Calculated properties

Ta5MoCo4 (space group P4/mmm); EAM (force field); average volume per atom 14.8 Å3/atom
MgCdZn2Te4 (space group I-42m); GGA-PBEsol; calculated largest gap near E_F 1.236 eV; calculated energy of the lowest unoccupied state relative to the highest occupied state 1.236 eV
MnB (space group Cmcm), C substituting for B, 8.33% C; OFR2; electronic DOS in a window of about ±0.4 eV centered on the Fermi energy 0.487 states/eV per atom; spin polarization near E_F 7.54 %; net spin magnetic moment per cell 21.17 Bohr magnetons; maximum local spin moment 1.914 Bohr magnetons
Ni3AgCu2Al8 (space group Pm); LDA; calculated band gap E_g 0.00 eV
SrAuAg(110) slab (space group Pnma), 6.0 Å film; r²SCAN; specific surface energy 0.83 J/m^2
SrAgZn2In (space group Imm2); GGA-PBEsol; electronic DOS in a window of about ±0.2 eV centered on the Fermi energy 0.530 states/eV per atom
BaCuMnSe3 (space group Cmcm); MACE-MPA-0 (machine-learned potential); bulk modulus K 46 GPa
K4InBr2Cl3 (space group C2/m); r²SCAN (remark: doubtful); average electron effective mass 0.67 m0
Mg6Pt5Ag(001) slab (space group P2/m), 6.8 Å film; r²SCAN; specific surface energy 1.27 J/m^2
In4Ga3Sb7 (space group R3), Sb-site Se (Se_Sb) (site 2 of 3), 1 in 14; HSE; calculated energy of the lowest unoccupied state relative to the highest occupied state 0.000 eV
BaMgS2 (space group Pnma); r²SCAN; ΔH_f -2.06 eV/atom
ordered HfSe0.5Te1.5 (space group Pm), isolated sheet, 1 layer; rVV10; calculated band gap E_g 0.00 eV
RuCu3Al6 (space group P3m1), neutral Cu vacancy (site 3 of 3), 30-atom cell; r²SCAN; electronic DOS in a window of about ±0.4 eV centered on the Fermi energy 0.236 states/eV per atom
MgPd2Ag (space group P4/mmm), Pd-site Au (Au_Pd), 1 in 16; r2SCAN+rVV10 (remark: doubtful: the average over energy may be far from the value at the Fermi level itself, and can even change the other way); electronic DOS in a window of about ±0.4 eV centered on the Fermi energy 0.298 states/eV per atom
Ca2ZrO4 (space group Pbam), (100) surface, 11.4 Å film; HISS; E_vac − E_CBM 2.81 eV
ordered Sn0.4375Si0.5625 (space group Cm), neutral vacancy on the Sn sublattice (V_Sn) (site 5 of 7), 48-atom cell; LDA (remark: doubtful: a label or description may not fit the structure that was computed); net spin magnetic moment per cell 0.002 Bohr magnetons; maximum local spin moment 0.001 Bohr magnetons
BaIrNiZn(11-20) slab (space group R3m), 8.5 Å film; BEEF-vdW; electron work function 3.41 eV
GeS (space group Amm2), Sb substituting for Ge (4-fold site), 1 in 12; HISS; electronic DOS in a window of about ±0.4 eV centered on the Fermi energy 0.128 states/eV per atom
Ni7Al3(010) slab (space group C2/m), 7.3 Å film; r2SCAN+rVV10; electron work function 4.77 eV
ZrHf2Se3S3 (space group Cm); HSE06+D3(BJ) (remark: doubtful: it includes the strain energy of another functional's geometry); ΔH_f -1.69 eV/atom
InSe, isolated sheet; vdW-DF-C09; calculated band gap E_g 1.68 eV
D019 Co3Pt(0001) slab (space group P63/mmc), 4.1 Å film; GGA-PBEsol; net magnetic moment μ 1.44 μB per atom
Mn3Fe4 (space group C2/m); HISS; electronic DOS in a window of about ±0.2 eV centered on the Fermi energy 0.294 states/eV per atom; spin polarization near E_F -40.74 %; maximum local spin moment 3.749 Bohr magnetons
Y2Au2Sn(100) slab (space group P42/mnm), 11.7 Å film; GGA-PBEsol; electron work function 3.47 eV
ScNi2Al (space group Fm-3m), (110) surface, 6.3 Å film; MACE-MPA-0 (machine-learned potential); specific surface energy 1.41 J/m^2
Cs2Na4CuAgO4 (space group Cmmm); MACE-MPA-0+D3(BJ) (machine-learned potential); polycrystalline shear modulus in the Voigt-Reuss-Hill approximation 6.93 GPa; Young's modulus (Voigt–Reuss–Hill average) 19.56 GPa; maximum phonon frequency at Γ (simulation cell) 604.3 cm-1; formation energy referenced to the I4/mmm phases of CsNa2CuO2 and CsNa2AgO2 2.909 meV per atom; Poisson's ratio (Hill) 0.412; longitudinal wave velocity of the polycrystalline aggregate 3.205 km s⁻¹
Sr3Nb2O8 (space group R-3m); HSE; calculated band gap E_g 5.85 eV
Mg2NiO3(11-20) slab (space group P-3m1), 7.5 Å film; HSE; specific surface energy 2.30 J/m^2
LiFeSi2O6 (space group C2/c), Mn substituting for Fe, 1 in 4; HSE (remark: not the ground state); cell length a 9.640 Å; lattice constant b 8.648 Å; lattice constant c 5.327 Å; mean distance between the dopant and its 6 nearest neighbours 2.019 Å; lattice volume change on a per-atom basis -0.659 %
Sr3Al2O6 (space group I4/mmm), O-site S (S_O) (next to 2 Al), 1 in 24; HSE; energy of substitution 4.51 eV
CaCuO2 (space group Cmmm), neutral vacancy on the Cu sublattice (V_Cu) (10-fold site), 32-atom cell; r²SCAN; electronic DOS in a window of about ±0.4 eV centered on the Fermi energy 0.265 states/eV per atom
La3MoO6 (space group R-3); HSE (remark: not the ground state); cell length a 10.06 Å; lattice constant c 11.13 Å